Computed values

With LDA, we obtain for an Ag-for-Na substitution in I1 Na1 in Fm-3m (1/16 substitution) (remark: doubtful: it includes the strain energy of another functional's geometry) a substitution energy of 2.5 eV.
Calculations on a two-dimensional (2D) nanosheet of claudetite (As2O3) (1 layer thick) with PBE+D3(BJ) yield a formation energy of -1.1 eV per atom.
With HSE06@PBE, we obtain for the (010) facet of Ge2 Sn1 Te3 in Cm (film thickness 6.5 Å) a theoretical band gap of 0.8 eV.
With PET-MAD-S 1.6 (machine-learned potential), we obtain for Hf1 Sc1 V2 W2 in Imm2 a volume of 17 Å³ per atom.